Simulation summary

Formula, Case, Method, Remark, Result
interstitial O near the interface of amorphous Al2O3 on amorphous InGaZnO4, "3.0 Å into the amorphous InGaZnO4 from interface 2, bonded to 1 In + 1 O + 1 Zn at charge 0, bonded to 1 Al + 2 In + 1 Zn at charge -2", HSE06, one site in one model; includes a wider rearrangement of the stack; not converged with the cell's size; its depth differs with its charge; this method missed its lab check, effective correlation energy U_eff at charge state -1 -0.74 eV
vacancy on the Si site near the interface of SiO2 and relaxed Si0.75Ge0.25 (001), "7.9 Å into the Si0.75Ge0.25 from interface 1, at a site bonded to 1 Ge + 3 Si", TASK, one site in one model; the same calculation in HSE06 missed its lab check, effective correlation energy U_eff at charge state +1 0.30 eV
O-vacancy defect near the Hf0.5Zr0.5O2(100) (orthorhombic)/Al2O3 (amorphous) interface, "5.9 Å into the orthorhombic Hf0.5Zr0.5O2 from interface 1, at a site bonded to 1 Hf + 2 Zr", TASK, one site in one model; the same calculation in HSE06 missed its lab check, effective correlation energy U_eff at charge state 0 0.92 eV; effective correlation energy U_eff at charge state -1 -0.07 eV
interstitial H near the interface of amorphous Al2O3 on ZnO(11-20), "2.7 Å into the amorphous Al2O3 from interface 1, bonded to 1 O at charge +1, bonded to 2 Al at charge -1", TASK, one site in one model; not converged with the cell's size; the same calculation in HSE06 missed its lab check, effective correlation energy U_eff at charge state 0 -5.03 eV